First-principles data

According to r²SCAN, Sc3AsO7 (C222_1, No. 20) has an electron band mass of 1.60 m0.
At the r²SCAN level, Au5Zn2Al3 (P-1) shows a ⟨V_Bader⟩(Au) of 24.2 Å³, a ⟨V_Bader⟩(Zn) of 13.2 Å³ and a ⟨V_Bader⟩(Al) of 7.3 Å³.
According to r2SCAN+rVV10, Bi3GaTe6 (Cmc2_1, No. 36) has a tellurium 5s occupation number per atom of 1.8, a barycentre of the filled part of the Te 5s band referenced to the valence band edge Ev of -10.69 eV, a tellurium 5p occupation number per atom of 4.3 and a barycentre of the filled part of the Te 5p band referenced to the valence band edge Ev of -2.15 eV.
According to r²SCAN, MgCdS2 (P1) has a ⟨V_Bader⟩(Mg) of 6.5 Å³, a ⟨V_Bader⟩(Cd) of 19.8 Å³ and a ⟨V_Bader⟩(S) of 33.2 Å³.
When GaP (F-43m) is measured, the electron mass is 0.25 m_e (n-type, cyclotron mass, B along [100], pulsed-field cyclotron resonance). At the r²SCAN level, 3C-gallium phosphide shows an electron band mass of 0.34 m0.
At the r2SCAN+rVV10 level, Cs3Ba2NpS6 (C2/m) shows a barycentre of the filled part of the Np 5f band referenced to the valence band edge Ev of -0.99 eV, a sulfur 3p occupation number per atom of 5.0 and a barycentre of the filled part of the S 3p band referenced to the valence band edge Ev of -1.51 eV.
According to r²SCAN, Na2PtF6 (P321) has a ΔE(VB1–VB2) of 0.00 eV.
At the r2SCAN+U level, Li4V2(HPO4)3(PO4) (P1, No. 1) shows a vanadium 3d occupation number per atom of 3.2, a centre of gravity of the occupied V 3d states with respect to the Fermi energy of -2.10 eV, a hydrogen 1s occupation number per atom of 0.3, a centre of gravity of the occupied H 1s states with respect to the Fermi energy of -10.36 eV, a phosphorus 3p occupation number per atom of 1.1 and a centre of gravity of the occupied P 3p states with respect to the Fermi energy of -7.95 eV.
At the r2SCAN+rVV10 level, Cs2Rb3TlCl6 (C2/m, No. 12) shows a closest Rb–Cl contact distance of 3.23 Å, a closest Tl–Cl contact distance of 3.27 Å and a closest Cs–Cl contact distance of 3.38 Å.
According to r²SCAN, Ca2Mg2Zn (Cmc2_1, No. 36) has a zinc 3d occupation number per atom of 10 and a centre of gravity of the occupied Zn 3d states with respect to the Fermi energy of -7.22 eV.
According to r²SCAN, Sr2Sb2O2S3 (C2/m, No. 12) has a single-crystal elastic constant C46 of -0.8 GPa.
At the r²SCAN level, Y2CoCu3Ga4 (P-4m2, No. 115) shows a density of states at the Fermi level of 0.40 per eV per atom.